DFT results

At the r2SCAN level, La2(CN2)3 in R-3c (temperature: 300) shows a lattice thermal conductivity in its best direction at 300 K by the Boltzmann equation in r2SCAN of 2.10 W/(m K), a mean lattice thermal conductivity with one isotope of each element at 300 K by the Boltzmann equation in r2SCAN of 1.37 W/(m K), a share of the heat-carrying phonons' scattering that is by four-phonon collisions at 300 K by the Boltzmann equation in r2SCAN of 48.0 %, a free path beyond which half of the heat is carried at 300 K by the Boltzmann equation in r2SCAN of 7.9 nm, a lattice thermal conductivity along a at 300 K by the Boltzmann equation in r2SCAN of 1.01 W/(m K) and a lattice thermal conductivity along b at 300 K by the Boltzmann equation in r2SCAN of 1.01 W/(m K).